Simulation summary

wurtzite AlN (P63mc), Ga on Al's site next to Mg on Al's site, charge 0, spin 1/2, about Cs symmetry, nucleus: N with 3 Al at 1.88 to 1.89 Å and 1 Ga at 1.95 Å, 2.99 Å from the atom with the most spin by DD-PBE0 on HSE06 geometries => ¹⁴N isotropic hyperfine coupling constant 2.60 MHz, axial part b of the ¹⁴N hyperfine interaction (A∥ = a_iso + 2b) 3.61 MHz, C_Q(¹⁴N) 1.41 MHz, N↑ − N↓ in the atom's Voronoi cell 0.065 electrons